Calculated properties

## wurtzite AlN in P6<sub>3</sub>mc, No. 186
HSE06+D4 results
calculated bandgap energy: 5.38 eV
lab value: band gap = 6.28 eV (hexagonal, 0 K)